Calculated properties

Our DFT code (PBEsol) run on BN: monolayer hexagonal BN with 1 C, 1 N and 1 H added, structure 55db22 finished: ΔE vs. initial structure = 0.25 eV
r²SCAN run on Ca26CrS27 [I4/mmm] (remark: the magnetic order is undecided) finished: maximum local magnetic moment = 3.60 μ_B, saturation magnetization = 0.04 T
r²SCAN run on SrCaO2 [R-3m] finished: optical dielectric constant calculated with r2SCAN = 3.54
PBEsol run on ZrPbO3 [Ima2] finished: magnetization M = 0.00 μ_B/atom
VASP (PBEsol with hybrid band edges) run on Ge with 37% Si, doped with 10^19.95 cm⁻³ Ga, grown at 800 °C (remark: in holes, at the solubility limit) finished: log₁₀ of the upper limit on doping in cm⁻³ = 20.25
r²SCAN run on VBa2KO5 [I4/mcm] finished: volumetric mass density = 4.66 g/cm3, energy relative to the most stable decomposition products = 58 meV atom⁻¹, cohesive energy = 5.44 eV/atom
Our DFT code (r2SCAN) run on arsenic-doped ZnTe (10^17 cm⁻³) codoped with oxygen (10^17.4 cm⁻³) and grown at T = 1000 °C with anion share 0.2 (remark: in holes, at the solubility limit) finished: log₁₀ of the upper limit on doping in cm⁻³ = 20.50
r²SCAN run on geikielite (TiMgO3) finished: magnetization M = 0.00 μ_B/atom